NbTeO$_5$ (space group P1, #1) / r²SCAN / m*$_{DOS}$ (electrons): 2.0 mₑ / 300 K effective density of conduction-band states N$_C$: 6.9e+19 cm⁻³ / energy separation to the next conduction band: 0.57 eV / effective hole mass: 2.1 mₑ / hole DOS mass m$_{dh}$: 4.4 mₑ / 300 K effective density of valence-band states N$_V$: 2.3e+20 cm⁻³
CeNa$_2$Cs$_2$O$_4$ (space group C2/m, #12) / r²SCAN / m*$_{DOS}$ (electrons): 21 mₑ / 300 K effective density of conduction-band states N$_C$: 2.3e+21 cm⁻³ / energy separation to the next conduction band: 0.05 eV / effective hole mass: 8.3 mₑ / hole DOS mass m$_{dh}$: 14 mₑ / 300 K effective density of valence-band states N$_V$: 1.3e+21 cm⁻³
GdCeCs$_2$S$_4$ (space group P$\bar{3}$m1, #164) / r2SCAN+rVV10 / m*$_{DOS}$ (electrons): 1.4 mₑ / 300 K effective density of conduction-band states N$_C$: 4e+19 cm⁻³ / spacing of the two lowest conduction bands in the spin channel of the CBM: 0.00 eV / hole DOS mass m$_{dh}$: 15 mₑ / 300 K effective density of valence-band states N$_V$: 1.4e+21 cm⁻³ / VB1–VB2 splitting in the spin channel of the VBM: 0.00 eV
V$_2$Nb$_2$SrO$_{11}$ (space group R$\bar{3}$m, #166) / r²SCAN / m*$_{DOS}$ (electrons): 1.8 mₑ / 300 K effective density of conduction-band states N$_C$: 6.2e+19 cm⁻³ / energy separation to the next conduction band: 0.00 eV / effective hole mass: 2.2 mₑ / hole DOS mass m$_{dh}$: 3.3 mₑ / 300 K effective density of valence-band states N$_V$: 1.5e+20 cm⁻³
C$_4$H$_6$CdO$_2$S$_4$ (space group C2/c, #15) / r2SCAN+rVV10 / m*$_{DOS}$ (electrons): 5.1 mₑ / 300 K effective density of conduction-band states N$_C$: 2.9e+20 cm⁻³ / energy separation to the next conduction band: 0.02 eV / effective hole mass: 3.7 mₑ / hole DOS mass m$_{dh}$: 6.1 mₑ / 300 K effective density of valence-band states N$_V$: 3.7e+20 cm⁻³
ZrCe$_2$S$_5$ (space group Pnma, #62) / r²SCAN / m*$_{DOS}$ (electrons): 0.84 mₑ / 300 K effective density of conduction-band states N$_C$: 1.9e+19 cm⁻³ / spacing of the two lowest conduction bands in the spin channel of the CBM: 0.12 eV / energy distance to the bottom of the conduction band of opposite spin: 0.22 eV / effective hole mass: 8.6 mₑ / hole DOS mass m$_{dh}$: 4.5 mₑ
NbLiCsCl$_6$ (space group P$\bar{3}$1c, #163) / r2SCAN+rVV10 / m*$_{DOS}$ (electrons): 7.7 mₑ / 300 K effective density of conduction-band states N$_C$: 5.4e+20 cm⁻³ / spacing of the two lowest conduction bands in the spin channel of the CBM: 0.00 eV / energy distance to the bottom of the conduction band of opposite spin: 0.44 eV / effective hole mass: 22 mₑ / hole DOS mass m$_{dh}$: 14 mₑ
Cs2CdBr4 (space group P21/c) / r2SCAN+rVV10 / m*$_{DOS}$ (electrons): 0.44 mₑ / 300 K effective density of conduction-band states N$_C$: 7.3e+18 cm⁻³ / energy separation to the next conduction band: 0.50 eV / effective hole mass: 2.6 mₑ / hole DOS mass m$_{dh}$: 4.5 mₑ / 300 K effective density of valence-band states N$_V$: 2.4e+20 cm⁻³
Ba2InGaS5 (space group Cmc21) / r2SCAN+rVV10 / m*$_{DOS}$ (electrons): 1.2 mₑ / 300 K effective density of conduction-band states N$_C$: 3.1e+19 cm⁻³ / energy separation to the next conduction band: 0.15 eV / effective hole mass: 1.4 mₑ / hole DOS mass m$_{dh}$: 1.6 mₑ / 300 K effective density of valence-band states N$_V$: 5e+19 cm⁻³
ErTlF$_4$ (space group Cmcm, #63) / r²SCAN / m*$_{DOS}$ (electrons): 0.63 mₑ / 300 K effective density of conduction-band states N$_C$: 1.2e+19 cm⁻³ / energy separation to the next conduction band: 1.25 eV / effective hole mass: 6.0 mₑ / hole DOS mass m$_{dh}$: 13 mₑ / 300 K effective density of valence-band states N$_V$: 1.2e+21 cm⁻³
C$_8$H$_{10}$CdK$_2$N$_2$ (space group C2/c, #15) / r2SCAN+rVV10 / m*$_{DOS}$ (electrons): 5.5 mₑ / 300 K effective density of conduction-band states N$_C$: 3.3e+20 cm⁻³ / energy separation to the next conduction band: 0.02 eV / effective hole mass: 4.0 mₑ / hole DOS mass m$_{dh}$: 5.7 mₑ / 300 K effective density of valence-band states N$_V$: 3.4e+20 cm⁻³
CsTlSiF6 (space group P312) / r²SCAN / m*$_{DOS}$ (electrons): 1.4 mₑ / 300 K effective density of conduction-band states N$_C$: 4e+19 cm⁻³ / energy separation to the next conduction band: 2.27 eV / effective hole mass: 5.7 mₑ / hole DOS mass m$_{dh}$: 9.1 mₑ / 300 K effective density of valence-band states N$_V$: 6.8e+20 cm⁻³
scandium sesquiselenide (space group P$\bar{3}$m1, #164) / r2SCAN+rVV10 / m*$_{DOS}$ (electrons): 2.0 mₑ / 300 K effective density of conduction-band states N$_C$: 7e+19 cm⁻³ / energy separation to the next conduction band: 0.91 eV / effective hole mass: 0.76 mₑ / hole DOS mass m$_{dh}$: 2.4 mₑ / 300 K effective density of valence-band states N$_V$: 9.6e+19 cm⁻³
PZT 25/75 (space group I4mm, #107) / r²SCAN / m*$_{DOS}$ (electrons): 3.5 mₑ / 300 K effective density of conduction-band states N$_C$: 1.7e+20 cm⁻³ / energy separation to the next conduction band: 0.54 eV / effective hole mass: 0.59 mₑ / hole DOS mass m$_{dh}$: 1.0 mₑ / 300 K effective density of valence-band states N$_V$: 2.6e+19 cm⁻³
AlFeBi2O6 (space group R3) / r2SCAN+U / m*$_{DOS}$ (electrons): 5.9 mₑ / 300 K effective density of conduction-band states N$_C$: 3.6e+20 cm⁻³ / spacing of the two lowest conduction bands in the spin channel of the CBM: 0.04 eV / effective hole mass: 2.8 mₑ / hole DOS mass m$_{dh}$: 8.7 mₑ / 300 K effective density of valence-band states N$_V$: 6.5e+20 cm⁻³
Nb$_2$Sr$_4$O$_9$ (space group P6$_3$/m, #176) / r²SCAN / m*$_{DOS}$ (electrons): 2.7 mₑ / 300 K effective density of conduction-band states N$_C$: 1.1e+20 cm⁻³ / energy separation to the next conduction band: 0.00 eV / effective hole mass: 5.3 mₑ / hole DOS mass m$_{dh}$: 11 mₑ / 300 K effective density of valence-band states N$_V$: 9e+20 cm⁻³
NaKPo (space group Pnma, #62) / r2SCAN+rVV10 / m*$_{DOS}$ (electrons): 0.18 mₑ / 300 K effective density of conduction-band states N$_C$: 1.9e+18 cm⁻³ / energy separation to the next conduction band: 1.34 eV / effective hole mass: 1.2 mₑ / hole DOS mass m$_{dh}$: 1.5 mₑ / 300 K effective density of valence-band states N$_V$: 4.7e+19 cm⁻³
BiYSe$_3$ (space group R3m, #160) / r2SCAN+rVV10 / m*$_{DOS}$ (electrons): 0.42 mₑ / 300 K effective density of conduction-band states N$_C$: 6.9e+18 cm⁻³ / energy separation to the next conduction band: 0.83 eV / effective hole mass: 0.82 mₑ / hole DOS mass m$_{dh}$: 1.3 mₑ / 300 K effective density of valence-band states N$_V$: 3.9e+19 cm⁻³
C$_{14}$H$_8$CuN$_6$O$_2$ (space group P$\bar{1}$, #2) / r2SCAN+rVV10 / m*$_{DOS}$ (electrons): 5.2 mₑ / 300 K effective density of conduction-band states N$_C$: 3e+20 cm⁻³ / spacing of the two lowest conduction bands in the spin channel of the CBM: 0.00 eV / energy distance to the bottom of the conduction band of opposite spin: 0.04 eV / effective hole mass: 7.2 mₑ / hole DOS mass m$_{dh}$: 5.4 mₑ
gamma-sodium hexafluorozirconate(IV) / r²SCAN / m*$_{DOS}$ (electrons): 26 mₑ / 300 K effective density of conduction-band states N$_C$: 3.2e+21 cm⁻³ / energy separation to the next conduction band: 0.00 eV / effective hole mass: 6.0 mₑ / hole DOS mass m$_{dh}$: 8.7 mₑ / 300 K effective density of valence-band states N$_V$: 6.5e+20 cm⁻³
C$_9$H$_{18}$B$_{10}$ (space group P$\bar{1}$, #2) / r2SCAN+rVV10 / m*$_{DOS}$ (electrons): 11 mₑ / 300 K effective density of conduction-band states N$_C$: 9.2e+20 cm⁻³ / energy separation to the next conduction band: 0.02 eV / effective hole mass: 16 mₑ / hole DOS mass m$_{dh}$: 13 mₑ / 300 K effective density of valence-band states N$_V$: 1.1e+21 cm⁻³
orthorhombic inverse perovskite Sr$_3$SiO / r2SCAN+rVV10 / m*$_{DOS}$ (electrons): 0.28 mₑ / 300 K effective density of conduction-band states N$_C$: 3.6e+18 cm⁻³ / energy separation to the next conduction band: 0.01 eV / effective hole mass: 0.26 mₑ / hole DOS mass m$_{dh}$: 0.46 mₑ / 300 K effective density of valence-band states N$_V$: 7.7e+18 cm⁻³
Rb2PbUTe4 (space group P2/m) / r2SCAN+rVV10 / m*$_{DOS}$ (electrons): 5.5 mₑ / 300 K effective density of conduction-band states N$_C$: 3.2e+20 cm⁻³ / spacing of the two lowest conduction bands in the spin channel of the CBM: 0.22 eV / effective hole mass: 1.3 mₑ / hole DOS mass m$_{dh}$: 3.0 mₑ / 300 K effective density of valence-band states N$_V$: 1.3e+20 cm⁻³
KCuVCl6 (space group C2) / r2SCAN+U+rVV10 / m*$_{DOS}$ (electrons): 4.6 mₑ / 300 K effective density of conduction-band states N$_C$: 2.5e+20 cm⁻³ / spacing of the two lowest conduction bands in the spin channel of the CBM: 0.55 eV / energy distance to the bottom of the conduction band of opposite spin: 1.87 eV / effective hole mass: 8.3 mₑ / hole DOS mass m$_{dh}$: 7.0 mₑ
CaRu(BO3)2 (space group R-3) / r²SCAN / m*$_{DOS}$ (electrons): 7.2 mₑ / 300 K effective density of conduction-band states N$_C$: 4.8e+20 cm⁻³ / spacing of the two lowest conduction bands in the spin channel of the CBM: 0.08 eV / effective hole mass: 9.1 mₑ / hole DOS mass m$_{dh}$: 11 mₑ / 300 K effective density of valence-band states N$_V$: 8.5e+20 cm⁻³
NbMn$_2$Ba$_3$O$_9$ (space group C2/m, #12) / r2SCAN+U / m*$_{DOS}$ (electrons): 2.8 mₑ / 300 K effective density of conduction-band states N$_C$: 1.2e+20 cm⁻³ / spacing of the two lowest conduction bands in the spin channel of the CBM: 0.10 eV / effective hole mass: 0.49 mₑ / hole DOS mass m$_{dh}$: 1.6 mₑ / 300 K effective density of valence-band states N$_V$: 5.3e+19 cm⁻³
PuHgAc$_2$O$_8$ (space group P2/m, #10) / r²SCAN / m*$_{DOS}$ (electrons): 15 mₑ / 300 K effective density of conduction-band states N$_C$: 1.5e+21 cm⁻³ / spacing of the two lowest conduction bands in the spin channel of the CBM: 0.51 eV / effective hole mass: 4.7 mₑ / hole DOS mass m$_{dh}$: 5.3 mₑ / 300 K effective density of valence-band states N$_V$: 3e+20 cm⁻³
Ga$_2$Co$_{11}$Ba$_6$O$_{26}$ (space group P$\bar{3}$m1, #164) / r2SCAN+U / m*$_{DOS}$ (electrons): 7.3 mₑ / 300 K effective density of conduction-band states N$_C$: 5e+20 cm⁻³ / spacing of the two lowest conduction bands in the spin channel of the CBM: 0.00 eV / energy distance to the bottom of the conduction band of opposite spin: 0.16 eV / effective hole mass: 13 mₑ / hole DOS mass m$_{dh}$: 10 mₑ
astrakhanite (Na$_2$Mg(SO$_4$)$_2$·4H$_2$O) / r²SCAN / m*$_{DOS}$ (electrons): 0.53 mₑ / 300 K effective density of conduction-band states N$_C$: 9.6e+18 cm⁻³ / energy separation to the next conduction band: 1.21 eV / effective hole mass: 47 mₑ / hole DOS mass m$_{dh}$: 29 mₑ / 300 K effective density of valence-band states N$_V$: 3.9e+21 cm⁻³
neptunium(V) chloride (space group I4/m, #87) / r2SCAN+rVV10 / m*$_{DOS}$ (electrons): 14 mₑ / 300 K effective density of conduction-band states N$_C$: 1.3e+21 cm⁻³ / spacing of the two lowest conduction bands in the spin channel of the CBM: 0.11 eV / hole DOS mass m$_{dh}$: 22 mₑ / 300 K effective density of valence-band states N$_V$: 2.7e+21 cm⁻³ / VB1–VB2 splitting in the spin channel of the VBM: 0.20 eV
Fr2VCl5 (space group P4/mmm) / r2SCAN+U+rVV10 / m*$_{DOS}$ (electrons): 9.5 mₑ / 300 K effective density of conduction-band states N$_C$: 7.4e+20 cm⁻³ / spacing of the two lowest conduction bands in the spin channel of the CBM: 1.07 eV / effective hole mass: 11 mₑ / hole DOS mass m$_{dh}$: 9.7 mₑ / 300 K effective density of valence-band states N$_V$: 7.5e+20 cm⁻³
TlPbSCl (space group P3m1) / r2SCAN+rVV10 / m*$_{DOS}$ (electrons): 0.68 mₑ / 300 K effective density of conduction-band states N$_C$: 1.4e+19 cm⁻³ / energy separation to the next conduction band: 1.75 eV / effective hole mass: 0.47 mₑ / hole DOS mass m$_{dh}$: 0.56 mₑ / 300 K effective density of valence-band states N$_V$: 1.1e+19 cm⁻³